Computed values

formula, symmetry, case, functional, remark, result
InSb (indium antimonide), P3m1, -, DFT (PBEsol), -, lattice constant a 4.600 Å; lattice constant c 7.576 Å
WTiSi2, P-6m2, -, DFT (PBE), -, elastic Debye temperature 432.9 K
CdHgTe2, P3m1, "(11-20) surface, 4.6 Å film", rSCAN, -, electron affinity 3.46 eV
2H-tantalum disulfide, P63/mmc, "atomically thin sheet, 4L", MS2, -, calculated band gap 0.00 eV
Hf3CN2, P-3m1, "(10-10) surface, 11.2 Å film", DFT (PBE), -, work function 3.79 eV
L12 PdCu3, Pm-3m, -, PET-OMat-S (machine-learned potential), -, shear modulus (Hill average) 55.90 GPa; Young's modulus (Hill average) 149.7 GPa; elastic constant C11 195.2 GPa; elastic constant C12 134.4 GPa; elastic constant C44 84.02 GPa
TaNb, -, "(010) film, about 14 Å thick ({110} on the underlying cubic axes), with Ti for the outermost Nb", DFT (PBEsol), -, density of states within about 0.2 eV of the Fermi level 1.523 states/eV per atom
(010)-oriented Nb6AsP5 surface, Imm2, film 5.0 angstroms in thickness, DFT (PBE), doubtful: it includes the strain energy of another functional's geometry, surface energy 2.82 J/m2
(100)-oriented SnSi2Ge3 surface, I-4m2, 4.0 Å thick hydrogen-passivated film, RPBE, -, electron affinity 2.98 eV
Pb5S4Se, I4/mmm, "(100) surface, 8.3 Å film", HSE06 hybrid DFT, -, electron affinity 3.21 eV
alpha-MoSi2, I4/mmm, "(001) surface, 15.7 Å film", DFT (PBE), -, mean distance to the nearest neighbour 2.572 Å; distance between the film's outermost nuclei 14.21 Å; shortest distance between two atoms 2.514 Å
GaAl6, C2/m, -, DFT (PBEsol), -, volume 16.4 Å³/atom
NaCu4S3O, P3m1, -, DFT (PBE), doubtful: the cell and its end members may not have kept one structure, energy of mixing from NaCu4S4 and NaCu4O4 in the P-3m1 structure 32.49 meV/atom
ordered In0.25Ga0.75P, R3m, "Sb-on-P substitution (site 2 of 4), on 1 of 16 sublattice sites", rSCAN, -, calculated widest gap near the Fermi level 1.034 eV; calculated gap between filled and empty levels 1.034 eV
CuGaGe2O6, R3, "neutral O vacancy (4-fold site), pure-element reservoirs, 40-atom supercell", DFT-LDA, -, formation energy 3.88 eV
InGaP2, P3m1, "(11-20) surface, 8.1 Å film", HSE06@PBE, -, ionization potential 5.83 eV